second transition state in the aqueous cleavage of the Zr-N bond of ZrF3-NHZr(OH)3 (a cluster model of the oxidised surface of a nitride of Zr) by H2O2 (keeping its O-O bond), 3 further explicit waters, etchant at 1 mol/L, a path on which the metal first binds the new group; at this point: H transfer
functional: ωB97M-V/SMD//B3LYP-D4
Zr-N Wiberg bond order (bond to the leaving group): 0.41
intrinsic atomic orbital charge on the central Zr: 1.84 e
intrinsic atomic orbital charge on the leaving N: -0.97 e

first transition state in the aqueous cleavage of the Zr-N bond of Zr(OH)3-NH2 (a cluster model of the oxidised surface of a nitride of Zr) by HF with H3O⁺, 3 further explicit waters, etchant at 1 mol/L, its parts already together, a path on which the metal first binds the new group; at this point: Zr-F forms
functional: ωB97M-V/SMD//B3LYP-D4
Zr-N Wiberg bond order (bond to the leaving group): 0.42
intrinsic atomic orbital charge on the central Zr: 1.78 e
intrinsic atomic orbital charge on the leaving N: -0.79 e
Zr-F Wiberg bond order (forming bond): 0.08

transition state in the aqueous cleavage of the Zr-N bond of Zr(OH)3-NH2 (a cluster model of the oxidised surface of a nitride of Zr) by OH⁻, 3 further explicit waters, etchant at 1 mol/L, hydrolysis; at this point: Zr-N breaks
functional: ωB97M-V/SMD//B3LYP-D4
Zr-N Wiberg bond order (bond to the leaving group): 0.09
intrinsic atomic orbital charge on the central Zr: 1.70 e
intrinsic atomic orbital charge on the leaving N: -0.85 e

the second transition state in the aqueous cleavage of the Zr-N bond of Zr(OH)3-NHZr(OH)3 (a cluster model of the oxidised surface of a nitride of Zr) by F⁻, 3 further explicit waters, etchant at 1 mol/L, a path on which the metal first binds the new group; at this point: Zr-N breaks
functional: ωB97M-V/SMD//B3LYP-D4
Zr-N Wiberg bond order (bond to the leaving group): 0.06
intrinsic atomic orbital charge on the central Zr: 1.79 e
intrinsic atomic orbital charge on the leaving N: -1.01 e

intermediate in the aqueous cleavage of the Zr-N bond of Zr(OH)3-NHZr(OH)3 (a cluster model of the oxidised surface of a nitride of Zr) by H3PO4, 3 further explicit waters, etchant at 1 mol/L, a path on which the metal first binds the new group; at this point: with the bond whole and a new group other than water on the metal
functional: ωB97M-V/SMD//B3LYP-D4
Zr-N Wiberg bond order (bond to the leaving group): 0.47
intrinsic atomic orbital charge on the central Zr: 1.71 e
intrinsic atomic orbital charge on the leaving N: -0.96 e